Calculated properties

## MnFe₄Ni₁₁ intermetallic [Cm, no. 8], -1.2% equibiaxial strain in (010)
MEAM (force field) results
volume: 11.2 Å^3/atom